Simulation summary

We ran r²SCAN+rVV10 on Cs3PaPu3Se8 (R-3m) and found that its mean electron effective mass is 44.00 electron masses.
We ran r²SCAN on Sr(NO3)2 (strontium nitrate) (Fdd2) and found that its mean electron effective mass is 4.80 electron masses.
When C18H15BrO3 (P21) is calculated with r²SCAN+rVV10, the mean electron effective mass is 7.20 electron masses.
We ran r²SCAN on NaBaPaO4 (Imma) and found that its mean electron effective mass is 3.90 electron masses.
We ran r²SCAN on Ca2ScSbO6 (P21/c) and found that its mean electron effective mass is 0.79 electron masses.
When Na3Sr2NpO6 (C2/m) is calculated with r²SCAN, the mean electron effective mass is 17.00 electron masses.
We ran r²SCAN on CuZnSnO4 (Imma) and found that its mean electron effective mass is 1.00 electron masses.
When AgTiO(AsO4) (C2/c) is calculated with r²SCAN, the mean electron effective mass is 1.50 electron masses.
When RbV2O6H (C2/c) is calculated with r²SCAN, the mean electron effective mass is 4.80 electron masses.
When huntite-type erbium aluminum borate is calculated with r²SCAN, the mean electron effective mass is 2.80 electron masses.
We ran r²SCAN+U on Ca2DyUO6 (R3) and found that its mean electron effective mass is 6.70 electron masses.
When ScP2O7 (P21) is calculated with r²SCAN, the mean electron effective mass is 10.00 electron masses.
When Mn2PdI6 (P-31m) is calculated with r²SCAN+U+rVV10, the mean electron effective mass is 3.10 electron masses.
We ran r²SCAN on HoCuS2 (Pnma) and found that its mean electron effective mass is 0.80 electron masses.
We ran r²SCAN on Pa3UN7 (Cmcm) and found that its mean electron effective mass is 12.00 electron masses.
We ran r²SCAN+U on Sm4Mo4O11 (Pbam) and found that its mean electron effective mass is 17.00 electron masses.
We ran r²SCAN+U on Na4NiRhO6 (C2) and found that its mean electron effective mass is 2.50 electron masses.
When AgCdAlTe3 (Cm) is calculated with r²SCAN+rVV10, the mean electron effective mass is 0.14 electron masses.
When Au2B2SeS3 (C2) is calculated with r²SCAN, the mean electron effective mass is 0.31 electron masses.
When TlSbSe2 (P21/m) is calculated with r²SCAN+rVV10, the mean electron effective mass is 0.18 electron masses.
We ran r²SCAN+rVV10 on K2UTiSe4 (P2/m) and found that its mean electron effective mass is 1.20 electron masses.
We ran r²SCAN+rVV10 on C20H16N2 (P21) and found that its mean electron effective mass is 3.70 electron masses.
We ran r²SCAN+U+rVV10 on CrOBr (chromium oxybromide) (Pmmn) and found that its mean electron effective mass is 1.60 electron masses.
We ran r²SCAN+rVV10 on C13H12F3N5 (P-1) and found that its mean electron effective mass is 5.60 electron masses.